First-principles data

| crystal | symmetry | system | functional | remark | result |
|---|---|---|---|---|---|
| the aqueous cleavage of the Si-O bond of Si(OH)2F-OSi(OH)3 (a cluster model of SiO2) by acid hydrolysis with H3O⁺ | - | 6 further explicit waters, etchant at 1 mol/L, associative path | LC-ωPBE-D3(BJ)/SMD//B3LYP-D4 | this method missed its lab check; probably too high, as the hydronium must stay beside the bond | free energy of the product complex with respect to the isolated reactants at 25 °C 30.5 kJ mol⁻¹ |
| amorphous phase of In-Ga-Zn-O with 1:1:4 cation stoichiometry | - | O atom (neighbours Zn at 1.91 Å (which has 4 O), Zn at 1.96 Å (4 O), In at 2.03 Å (2 O); 3.4 Å from the defect) at an O vacancy holding one H (charge 0; as H on metal; the missing O was bonded to 1 In and 2 Zn; nearest metals Zn at 1.8 Å, Zn at 1.9 Å, In at 2.5 Å, Zn at 2.8 Å and In at 3.0 Å) | DFT (r2SCAN) | a learned potential made the glass; this form is never the stable one in HSE06 | local s spin magnetization inside the PAW sphere 0.005 electrons; p spin population ρ$_{p}$ inside the atom's PAW sphere 0.098 electrons |
| ZrSiO4 | I41/amd | Ta on Zr's site | hybrid DFT (HSE06) | spin-orbit coupling matters here, and is left out; less sure for a partly filled d or f shell; the host's gap may be too narrow; this method missed its lab check | (+/0) defect level above the top of the valence band 4.73 eV; (+/0) defect level below the bottom of the conduction band 1.73 eV |
| beta-Ga$_{2}$O$_{3}$ | C2/m, #12 | C replacing O ($\mathrm{C_{O}}$), three-coordinated O site next to two tetrahedral Ga, q = -1, 1 unpaired electron, carrier scattering omitted, defect concentration 1×10²⁰ cm⁻³ | r2SCAN + T-matrix and Boltzmann transport | this method missed its lab check on dopants that give free carriers; leaves out scattering by the defect's spin or reorientation; the longest shear waves are probably too slow | mean rate of pure mass-difference scattering of phonons by defects at 1 THz 0.00024 ns⁻¹ |
| hydroxylated monoclinic ZrO2(001), with 7.5 bridging OH per nm² | - | N atom (in C4H13HfN2O; bonded to 2 C and Hf; one of 2 alike) of the adsorbed product of the step O-Hf(NMe2)3* + H2O → O-Hf(NMe2)2(OH)* + HNMe2 (earlier: Hf(NMe2)4 binds at O-H and loses NMe2 as HNMe2), coverage 0.93 per nm² | r2SCAN+rVV10 | the product may have lower forms | shortest N–C bond 1.44 Å; longest N–C bond 1.45 Å; bond length d(N-Hf) 2.06 Å; Δz above the uppermost heavy atom of the adsorbate-free surface 2.6 Å |
| one H2 molecule on free-standing graphene with a 16-atom hole (four rings, fused as in pyrene) whose 10 rim atoms are replaced by O | - | - | rev-vdW-DF2 on r2SCAN+rVV10 geometries | r2SCAN+rVV10 missed its lab check on the few such cases measured; partly strain, at r2SCAN+rVV10's lattice constant; only a gas that has settled in a well meets a barrier | permeation TS energy (gas-phase reference) -0.034 eV |
| gaseous MoCl5(OMe2) | - | name: pentachloro(dimethyl ether)molybdenum | G0W0@ωB97X-D3(BJ)//ωB97X-D3(BJ) | not checked against measurements | BE of occupied level 19 (levels counted from the highest, degeneracies grouped) 17.9 eV; BE of occupied level 20 (levels counted from the highest, degeneracies grouped) 22.5 eV; BE of occupied level 21 (levels counted from the highest, degeneracies grouped) 24.2 eV; BE of occupied level 22 (levels counted from the highest, degeneracies grouped) 24.5 eV; BE of occupied level 23 (levels counted from the highest, degeneracies grouped) 24.8 eV; BE of occupied level 24 (levels counted from the highest, degeneracies grouped) 25.2 eV |
| Si dangling bond (backed by two Si and one Ge) with added F near the interface of nitrided SiO2 on Si0.75Ge0.25(110) strained to Si | - | distance from interface 1 into the Si$_{0.75}$Ge$_{0.25}$: 0.7 Å | HISS | one site in one model; the site was built around H, so may be tight; a lower structure may be missing; not checked against measurements | E$_{pass}$ (vs. F$_{2}$ molecules, E$_{F}$ at Si$_{0.75}$Ge$_{0.25}$ midgap, exothermic if negative) -5.05 eV; energy of passivation by HF with release of 1/2 H$_{2}$ (exothermic if negative), Fermi level at mid-gap of Si$_{0.75}$Ge$_{0.25}$ -2.01 eV |
| aqueous conversion of [V(C3H2O4)(H2O)4]⁺ (octahedral, triplet, ligand bound by 2 carboxyl O) to [V(C3H3O4)(OH)(H2O)3]⁺ (octahedral, triplet, ligand bound by 2 carboxyl O, protonated at carboxyl O) | - | balanced by liquid water; ligand, in any protonation state: malonate | LC-ωPBE-D3(BJ)/SMD//B3LYP-D4 with no outer waters | not checked against measurements | ΔG⦵ at 25 °C 17.1 kJ mol⁻¹ |
| clean NiAl(110) surface | - | ordered monolayer of the thiol C6H6S (R-SH → RS* + ½ H2, R = phenyl), 2-molecule cell, 3.46 molecules/nm² | optB88-vdW on rev-vdW-DF2 geometries | not checked against measurements; noisy by about 0.05 eV | work function of the bare surface 4.89 eV |
| amorphous phase of In-Ga-Zn-O with 2:1:2 cation stoichiometry | - | O atom (bonded to 2 Ga and 2 Zn; 3.93 Å from the defect) at an O vacancy with one H 2.3 Å away (charge -1; as H on metal; the missing O was bonded to 2 In and 1 Zn; the metals nearest to the vacant site are In at 1.6 Å, In at 1.8 Å, Zn at 2.3 Å, Zn at 2.8 Å and Zn at 3.3 Å) | HSE06 on r2SCAN geometries | such values missed their lab check; a learned potential made the glass; metals trap two of the electrons, and in HSE06 such forms are almost never as stable as charge +1 | C_Q (e²qQ/h) of ¹⁷O 1.47 MHz |
| c-BN | - | Ar at an interstitial site ($\mathrm{Ar_{i}}$) | DFT (r2SCAN) | - | minimum Ar–N interatomic distance in charge state +2 1.69 Å; minimum Ar–B interatomic distance in charge state +1 1.57 Å; minimum Ar–B interatomic distance in charge state 0 1.48 Å; minimum Ar–B interatomic distance in charge state -2 1.57 Å |
| gaseous In(AsH3) | - | name: (arsine)indium | binary-encounter-Bethe (BEB) theory on G0W0 levels//ωB97X-D3(BJ) | not checked against measurements | electron kinetic energy at the ionisation cross-section peak (E$_{peak}$) 54 eV |
| OH⁻ attack on an Y(OH)F(H$_{2}$O)-OY(OH)$_{2}$(H$_{2}$O) cluster representing Y$_{2}$O$_{3}$ with Y–O bond rupture in aqueous medium | - | microsolvated by 3 additional H2O, c(etchant) = 1 mol/L, bond hydrolysis | ωB97M-V/SMD//B3LYP-D4 | this method missed its lab check; the metal has fewer neighbors than in many solids, so may react far more easily than its film; the metal may hold too few waters; ωB97M-V's barriers on metals are below measured ones; forms with a further bridge, which can be much lower, were left out | gas-phase electronic energy component of the Gibbs free energy of activation at 25 °C 77.7 kJ mol⁻¹; implicit solvation term in ΔG‡ (25 °C) -29.3 kJ mol⁻¹; zero-point energy contribution to the Gibbs free energy of activation at 25 °C -9.9 kJ mol⁻¹; thermal enthalpy correction to ΔG‡ (excluding ZPE) at 25 °C 2.5 kJ mol⁻¹; contribution of the entropy of activation to ΔG‡ at 25 °C (−TΔS‡) -5.8 kJ mol⁻¹ |
| hydrogen-terminated Ge(111) surface | - | reaction Si(SiH3)4(g) + H* → Si(SiH3)3* + SiH4(g) (exchange with a surface group; the two bonds swap partners) at a surface Ge atom, surface cell area 1.25 nm² | ωB97M-V//r2SCAN+rVV10 | not checked against measurements | overall reaction energy, from separated reactants to separated products -0.70 eV |
| reaction WO2Cl2(g) + 3/2 HCHO(g) → W(s) + 3/2 CO2(g) + 2 HCl(g) + 1/2 H2O(g) | - | - | RPBE//rev-vdW-DF2 | this method missed its lab check, putting depositions too far uphill | reaction energy (electronic) 0.47 eV; reaction free energy ΔG(T = 200 °C, p$_{i}$ = 1 bar for each gas) -0.35 eV; reaction free energy ΔG(T = 300 °C, p$_{i}$ = 1 bar for each gas) -0.50 eV; reaction free energy ΔG(T = 400 °C, p$_{i}$ = 1 bar for each gas) -0.66 eV |
| shorted metal-ferroelectric-metal structure of Pca2_1 Hf$_{0.5}$Zr$_{0.5}$O$_{2}$(001) with Ag(111) as top and bottom electrodes | - | 8 cation planes thick, ordered alloy, fcc Ag strained to fit the film, abrupt single-domain model, polarization counted from cubic fluorite, polarized from bottom to top, with one O moved from the film's outermost layer into the electrode at the bottom interface, one per 79 Å², neutral cell, planes counted from the interface that the polarization points away from | r2SCAN+rVV10 | not checked against measurements | change in band position relative to the Fermi level in cation plane 1 on introducing the defect -0.22 eV; change in band position relative to the Fermi level in cation plane 2 on introducing the defect -0.06 eV; change in band position relative to the Fermi level in cation plane 3 on introducing the defect -0.02 eV; change in band position relative to the Fermi level in cation plane 4 on introducing the defect 0.00 eV; change in band position relative to the Fermi level in cation plane 5 on introducing the defect 0.01 eV; change in band position relative to the Fermi level in cation plane 6 on introducing the defect 0.02 eV |
| monoclinic HfO$_{2}$ | - | vacancy–Ba defect pair ($\mathrm{V_{O}}$–$\mathrm{Ba_{Hf}}$), O site type: 3 × Hf at mean 2.08 Å, spin polarization 0 μB at q = 0 and 1 μB at q = -1 | DFT (r2SCAN) | the host also self-traps holes; from an extrapolated curve; such barriers missed their lab check, and real ones can be far lower | ΔE$_{b}$ for h⁺ capture (Marcus), initial charge state -1 1.43 eV |
| (42$\bar{6}$1) twin boundary of TaN in its WC-type structure | - | - | RPBE | not checked against measurements | grain-boundary energy, γ$_{GB}$ 2.572 J m-2 |
| W substituting for Al at the coincidence interface of Al3Sc(111) with N-terminated wurtzite AlN(000-1) | - | one solute atom per 1.16 nm², matched at 4:13 surface cells, rotated by 13.9°, AlN strained by 3.2% and 3.2% | DFT (r2SCAN) | not checked against measurements; an idealized interface, with no sites tried inside the AlN | energy change on moving the solute from a substitutional site in bulk Al$_{3}$Sc to the most stable segregation site -1.13 eV |
| reaction Mo(C6H6)2* → Mo(cyclo[CCHCHCHCHCH])(C6H6)* + H* on Si-terminated tetragonal MoSi2(112) precovered with 4.8 CH3 per nm² | - | 1.65 nm² surface supercell | harmonic transition-state theory on RPBE//rev-vdW-DF2 | the barrier may be too high, as the path starts above the reactants' lowest state; the barrier may be too low, as DFT didn't follow the whole path; DFT didn't follow the whole path; may be too fast, as any rise to the separated fragments isn't counted; the reactant is unbound in this method, so this means little | log10 of the rate constant of the forward reaction in s⁻¹ at 200 °C -13.8; log10 of the rate constant of the forward reaction in s⁻¹ at 300 °C -9.3; log10 of the rate constant of the forward reaction in s⁻¹ at 400 °C -6.1 |
| otherwise clean (110)-oriented GaAs surface | - | reaction Cl* + H* → HCl(g) (recombinative desorption) at two bonded surface atoms (Ga-Cl and As-H), surface cell area 1.35 nm² | HSE06-D3(BJ)//r2SCAN+rVV10 | not checked against measurements | energy of reaction to the separated products 1.35 eV; pre-desorption reaction energy (to adsorbed products) 0.99 eV; desorption energy E$_{des}$ (gaseous product) 0.36 eV |
| the aqueous oxidation of the Ge-Ge bond of GeH3-GeH3 (a cluster model of germanium) by H2O2 with F⁻ | - | 3 further explicit waters, etchant at 1 mol/L, its parts already together, one-step oxidation | PBE0-D3(BJ)/SMD//B3LYP-D4 | this method missed its lab check | G(reactant complex) − G(separated reactants) at 25 °C 18.9 kJ mol⁻¹; ΔG‡ (separated-reactant reference), 2 Ge-O bonds form while Ge-Ge and O-O break and H transfers, 25 °C 152.7 kJ mol⁻¹; free energy of the product complex with respect to the isolated reactants at 25 °C -310.7 kJ mol⁻¹ |
| fluorine-passivated α-Al$_{2}$O$_{3}$(0001) with 10.2 fluorine atoms per nm² | - | ligand transfer F* + B(CH3)3 → CH3* + BF(CH3)2, which hands CH3 to a top Al atom (originally bonded to 2 O and 2 F), surface unit cell of 1.37 nm² | transition-state theory on RPBE//r2SCAN+rVV10 | r2SCAN+rVV10 missed its lab check on barriers; the starting site has a lower form | log10(rate/s⁻¹) per free site, from the gas at 1 Torr and 150 °C -12.0; log10(rate/s⁻¹) per free site, from the gas at 1 Torr and 250 °C -9.7; log10(rate/s⁻¹) per free site, from the gas at 1 Torr and 350 °C -8.1 |